Q: What does r2SCAN give for GaZn3O4 [I-42m, tetragonal]?
A: The n(O 2p) per atom summed over filled states is 5.2 and the O 2p-band center vs. EF (occupied states) is -6.99 eV.